{"formula": "Cl1 Rh1 Te1", "sg": "C2/m", "xc": "hybrid DFT (HSE06)", "calculated layer band gap [eV]": 2.30}
{"formula": "F1 Na1 O4 P1 Y1", "sg": "C2/m", "case": "vacant fluorine site", "xc": "r²SCAN with HSE06 band edges", "remark": "further charges may be stable", "transition level above valence band (+1/0) [eV]": 5.56, "transition level below conduction band (+1/0) [eV]": 1.96, "transition level above valence band (0/-1) [eV]": 6.59, "transition level below conduction band (0/-1) [eV]": 0.92}
{"formula": "Ba2 O6 Ti1 Zr1", "sg": "Fm-3m", "case": "(100) facet, top layer Ba2O2, then ZrTiO4, from the bulk band edges", "xc": "hybrid DFT (HSE06)", "electron affinity [eV]": 0.3}
{"formula": "MgVO2", "sg": "R-3m", "case": "(10-14) surface, ending in MgVO2 over MgVO2, from the bulk band edges", "xc": "r²SCAN+U", "ionization energy [eV]": 2.2}
{"formula": "hcp yttrium", "sg": "P63/mmc", "case": "(10-10) facet, top layer Y, then Y", "xc": "DFT (r2SCAN)", "tensile surface stress averaged over directions [N/m]": 0.6}
{"formula": "Ba2 Se4 Si1", "sg": "P21/m", "case": "phosphorus at the silicon position", "xc": "r²SCAN+rVV10 with HSE06 band edges", "remark": "further charges may be stable", "transition level above valence band (+1/-1) [eV]": 1.76, "transition level below conduction band (+1/-1) [eV]": 1.49}
{"formula": "MoSTe", "sg": "P63/mmc", "case": "random alloy", "xc": "hybrid DFT (HSE06)", "gaps to the conduction edge at other points (K) [eV]": 1.46}
{"formula": "Co1 Ni4", "sg": "R-3m", "case": "(01-12) facet, top layer Ni, then Ni and Co", "xc": "DFT (r2SCAN)", "work function [eV]": 4.7}
{"formula": "Al1 Fe1 Ir1 Ti1", "sg": "F-43m", "case": "vacant iron site, at the allowed chemical potentials that minimize its formation energy", "xc": "r²SCAN with HSE06 band edges", "remark": "further charges may be stable", "formation energy with Fermi level in mid gap [eV]": -0.07}
{"formula": "barium antimonate", "sg": "P-31m", "case": "antimony interstitial", "xc": "r²SCAN with HSE06 band edges", "remark": "further charges may be stable", "unpaired electrons (charge +5)": 0.00, "unpaired electrons (charge +3)": 0.00, "unpaired electrons (charge +2)": 1, "unpaired electrons (charge +1)": 0.00}
{"formula": "SbSiTe3", "sg": "R-3", "case": "(10-17) surface, ending in Te over Te (out of SiTe), Si (out of SiTe), Sb, Te and Te, from the bulk band edges", "xc": "hybrid DFT (HSE06)", "ionization energy [eV]": 4.9}
{"formula": "As1 Cu1 Eu1", "sg": "P63/mmc", "case": "(10-11) facet, top layer Cu, then As", "xc": "DFT (r2SCAN)", "work function [eV]": 3.8}
{"formula": "Cl1 Pb1 S2 Sb1", "sg": "P21/m", "xc": "r²SCAN+rVV10", "nearest neighbours (Sb–S) [Å]": 2.40, "nearest neighbours (Pb–Cl) [Å]": 2.82}
{"formula": "Ge2 Sb1 Te4", "sg": "C2/m", "case": "(100) facet, top layer half a layer of Sb, then 2 Te", "xc": "r²SCAN+rVV10", "tensile surface stress averaged over directions [N/m]": 0.3}
{"formula": "Mg4CdS5", "sg": "I-4m2", "case": "S vacancy, site 4f at 0 0.5 0.05", "xc": "r²SCAN with HSE06 band edges", "transition level above valence band (+2/0) [eV]": 1.63, "transition level below conduction band (+2/0) [eV]": 2.10, "transition level above valence band (0/-1) [eV]": 3.72, "transition level below conduction band (0/-1) [eV]": 0.01}
{"formula": "calcium pyroantimonate", "sg": "Imma", "case": "antimony interstitial", "xc": "DD-RSH-CAM", "remark": "further charges may be stable", "transition level above valence band (+1/0) [eV]": 5.41, "transition level below conduction band (+1/0) [eV]": 0.02}
{"formula": "Al3 Ca3 O14 Sb1 Si2", "sg": "P321", "xc": "DFT (r2SCAN)", "formation energy [eV per atom]": -3.1}
{"formula": "Ca2 O8 Rh3", "sg": "C2/m", "case": "(100) facet, top layer Ca, then 4 O, from the bulk band edges", "xc": "DFT (r2SCAN)", "ionization energy [eV]": 4.3}
{"formula": "Hf3 Se8 Zr1", "sg": "R-3m", "xc": "r²SCAN+rVV10", "exfoliation energy [meV/Å²]": 16.6, "exfoliation energy [meV/atom]": 68, "exfoliation energy from a better stacking [meV/Å²]": 18.8, "layer ionisation energy [eV]": 5.92}
{"formula": "Ga1 Si64", "sg": "P-43m", "case": "(110) facet, top layer half a layer of Si, then GaSi16 and, on the other side, top layer half a layer of Si, then 16 Si and 16 Si", "xc": "DFT (r2SCAN)", "mean surface energy [J/m²]": 1.57, "mean tensile surface stress averaged over directions [N/m]": 0.6}
{"formula": "F4 H8 N2 O1 V1", "sg": "Pna21", "case": "(010) facet, top layer H, then H (out of NH2), NH (out of NH2) and F", "xc": "r²SCAN+U+rVV10", "surface energy [J/m²]": 0.3}
{"formula": "Cs3As5O9", "sg": "P31m", "case": "(11-20) surface, ending in As over O, from the bulk band edges", "xc": "hybrid DFT (HSE06)", "electron affinity [eV]": 1.9}
{"formula": "Ce1 Ir2 Si2", "sg": "I4/mmm", "case": "(103) facet, top layer Ir, then Si, pattern: 1 of 2 that end so", "xc": "DFT (r2SCAN)", "surface energy [J/m²]": 1.7}
{"formula": "B2 Fe3 U1", "sg": "P6/mmm", "case": "(0001) facet, top layer half a layer of Fe, then UB2", "xc": "DFT (r2SCAN)", "surface energy [J/m²]": 2.9}